Calculated properties

Formula; Symmetry; Method; E_f [eV atom⁻¹]
La4Sr4Ba; I4/mmm, no. 139; SevenNet-l3i5 (machine-learned potential); 0.15